cyclo[C(CHCH)CHCHCHCHCH]* on Mo(111); rev-vdW-DF2; shortest interfacial C–Mo bond, adsorbate C to surface Mo: 2.15 angstrom; shortest interfacial H–Mo bond, adsorbate H to surface Mo: 2.14 angstrom; longest C-C bond length in the adsorbate: 1.49 angstrom